DFT results

At the LC-ωPBE-D3(BJ)/SMD//B3LYP-D4 level, the aqueous-phase oxidation of SiH₂(OH)-SiH₂F (a model cluster for silicon) by HO₂⁻ at the Si-Si bond (3 further explicit waters, etchant at 1 mol/L, multistep oxidation) (remark: this method missed its lab check; the change with temperature is unreliable) shows a log10 of the pseudo-first-order Eyring rate constant per bond in s⁻¹ at 80 °C and 1 mol/L etchant of 6.3. At the LC-ωPBE-D3(BJ)/SMD//B3LYP-D4 level, Si-F scission by OH⁻ (aq., Si(SiH₃)₃-F cluster for post-halogen-etch Si) (4 further explicit waters, etchant at 1 mol/L, associative path) (remark: this method missed its lab check; the change with temperature is unreliable) shows a log10 of the pseudo-first-order Eyring rate constant per bond in s⁻¹ at 80 °C and 1 mol/L etchant of 9.1. At the LC-ωPBE-D3(BJ)/SMD//B3LYP-D4 level, the aqueous cleavage of the Si-Si bond of SiH2(OH)-SiH(SiH3)2 (a cluster model of silicon) by F⁻ (3 further explicit waters, etchant at 1 mol/L, associative path) (remark: this method missed its lab check; the change with temperature is unreliable) shows a log10 of the pseudo-first-order Eyring rate constant per bond in s⁻¹ at 80 °C and 1 mol/L etchant of 2.8. According to r2SCAN-D4/SMD//B3LYP-D4, F⁻-induced Ge–Si bond scission in the SiGe model cluster Ge(SiH₃)F₂-SiH₃ in water (3 further explicit waters, etchant at 1 mol/L, associative path) (remark: this method missed its lab check; the change with temperature is unreliable; B3LYP-D4 and ωB97M-V disagree, so the saddle may be misplaced; ωB97M-V's barriers for Ge and SiGe are far above those from measured etch rates) has a log10 of the pseudo-first-order Eyring rate constant per bond in s⁻¹ at 80 °C and 1 mol/L etchant of -7.2. At the DLPNO-CCSD(T)/CBS//B3LYP-D4 plus ωB97M-V/SMD solvation level, the aqueous oxidation of the Si-Sn bond of SiH2(OH)-SnH3 (a cluster model of SiGeSn) by H2O2 (3 further explicit waters, etchant at 1 mol/L, multistep oxidation) (remark: this method missed its lab check; the change with temperature is unreliable; a lower path may exist) shows a log10 of the pseudo-first-order Eyring rate constant per bond in s⁻¹ at 80 °C and 1 mol/L etchant of -1.7. At the LC-ωPBE-D3(BJ)/SMD//B3LYP-D4 level, the aqueous cleavage of the Si-N bond of Si(NH2)F2-N(SiH3)2 (a cluster model of silicon nitride) by F⁻ (3 further explicit waters, etchant at 1 mol/L, associative path) (remark: this method missed its lab check; the change with temperature is unreliable; probably overstates the barrier, as another protonated group would leave first; ωB97M-V's Si-N barriers are far below those from measured etch rates) shows a log10 of the pseudo-first-order Eyring rate constant per bond in s⁻¹ at 80 °C and 1 mol/L etchant of 2.6. According to LC-ωPBE-D3(BJ)/SMD//B3LYP-D4, Si-N bond breaking by aqueous NH₄⁺/HF₂⁻ etchant in the Si nitride model cluster Si(NH₂)₂F-NHSiH₃ (3 further explicit waters, etchant at 1 mol/L, its parts already together, associative path) (remark: this method missed its lab check; the change with temperature is unreliable; probably overstates the barrier, as another protonated group would leave first; another path, with a much lower barrier, may be taken instead; ωB97M-V's Si-N barriers are far below those from measured etch rates) has a log10 of the Eyring rate constant per bond (s⁻¹) at 80 °C and 1 M preassociated etchant of 3.8. According to ωB97M-V/C-PCM//B3LYP-D4, the aqueous cleavage of the Ge-S bond of Ge(OH)3-SGeH3 (a cluster model of sulfur-passivated germanium) by H2O2 (keeping its O-O bond) (3 further explicit waters, etchant at 1 mol/L, associative path) (remark: this method missed its lab check; the change with temperature is unreliable) has a log10 of the pseudo-first-order Eyring rate constant per bond in s⁻¹ at 80 °C and 1 mol/L etchant of -3.3. According to LC-ωPBE-D3(BJ)/SMD//B3LYP-D4, the aqueous cleavage of the Si-N bond of Si(NH2)2F-NHSiH3 (a cluster model of silicon nitride) by two HF (3 further explicit waters, etchant at 1 mol/L, its parts already together, associative path) (remark: this method missed its lab check; the change with temperature is unreliable; probably overstates the barrier, as another protonated group would leave first; ωB97M-V's Si-N barriers are far below those from measured etch rates) has a log10 of the Eyring rate constant per bond (s⁻¹) at 80 °C and 1 M preassociated etchant of 4.3. At the r2SCAN-D4/SMD//B3LYP-D4 level, the aqueous-phase peracetic acid oxidation of the Si-Ge bond in a Si(GeH₃)₃-GeH₃ cluster representing SiGe (3 further explicit waters, etchant at 1 mol/L, one-step oxidation) (remark: this method missed its lab check; the change with temperature is unreliable; ωB97M-V's barriers for Ge and SiGe are far above those from measured etch rates) shows a log10 of the pseudo-first-order Eyring rate constant per bond in s⁻¹ at 80 °C and 1 mol/L etchant of -1.9. According to LC-ωPBE-D3(BJ)/SMD//B3LYP-D4, B–O scission by HF(aq) + H₃O⁺(aq) in borosilicate glass modeled as the B(OH)F–OSi(OH)₃ cluster (3 further explicit waters, etchant at 1 mol/L, its parts already together, associative path) (remark: this method missed its lab check; the change with temperature is unreliable; rough, as its top isn't a saddle) has a log10 of the Eyring rate constant per bond (s⁻¹) at 80 °C and 1 M preassociated etchant of 5.3. At the r2SCAN-D4/SMD//B3LYP-D4 level, the aqueous Ge(SiH₃)(OH)₂-SiH₃ + H₃PO₄ reaction (Ge–Si cleavage, SiGe cluster model) (3 further explicit waters, etchant at 1 mol/L, direct path with no adduct) (remark: this method missed its lab check; the change with temperature is unreliable; ωB97M-V's barriers for Ge and SiGe are far above those from measured etch rates) shows a log10 of the pseudo-first-order Eyring rate constant per bond in s⁻¹ at 80 °C and 1 mol/L etchant of -10.7 and a log10 of the pseudo-first-order Eyring rate constant per bond in s⁻¹ at 160 °C and 1 mol/L etchant of -8.5. At the PBE0-D3(BJ)/SMD//B3LYP-D4 level, the aqueous cleavage of the P-O bond of [PH(O)2-OPH(O)2]²⁻ by water (3 further explicit waters, in pure water, associative path) (remark: this method missed its lab check; the change with temperature is unreliable; continuum solvation is poor at so high a charge) shows a log10 of the Eyring rate constant per bond (s⁻¹) in pure water at 80 °C of -6.4 and a log10 of the Eyring rate constant per bond (s⁻¹) in pure water at 160 °C of -4.3. According to PBE0-D3(BJ)/SMD//B3LYP-D4, the scission by HF(aq) with H₃PO₄(aq) of the Si–N bond in the SiF₃-N(SiH₃)₂ cluster model of SiN_x (3 further explicit waters, etchant at 1 mol/L, its parts already together, associative path) (remark: this method missed its lab check; the change with temperature is unreliable; ωB97M-V's Si-N barriers are far below those from measured etch rates) has a log10 of the Eyring rate constant per bond (s⁻¹) at 80 °C and 1 M preassociated etchant of 5.8 and a log10 of the Eyring rate constant per bond (s⁻¹) at 160 °C and 1 M preassociated etchant of 5.3. At the LC-ωPBE-D3(BJ)/SMD//B3LYP-D4 level, the aqueous oxidation of the Si-H bond of Si(SiH3)3-H (a cluster model of silicon) by H2O2 with HF (3 further explicit waters, etchant at 1 mol/L, its parts already together, one-step oxidation) (remark: this method missed its lab check; the change with temperature is unreliable; B3LYP-D4 and ωB97M-V disagree, so the saddle may be misplaced) shows a log10 of the Eyring rate constant per bond (s⁻¹) at 80 °C and 1 M preassociated etchant of -15.5. According to LC-ωPBE-D3(BJ)/SMD//B3LYP-D4, F⁻-induced Sc–N bond scission in the ScN model cluster Sc(OH)₂(H₂O)-NHSc(OH)₂(H₂O) in water (3 further explicit waters, etchant at 1 mol/L, a path on which the metal first binds the new group) (remark: this method missed its lab check; the change with temperature is unreliable; the metal has fewer neighbors than in many solids, so may react far more easily than its film; the metal may hold too few waters; ωB97M-V's barriers on metals are below measured ones; forms with a further bridge, which can be much lower, were left out) has a log10 of the pseudo-first-order Eyring rate constant per bond in s⁻¹ at 80 °C and 1 mol/L etchant of 6.0.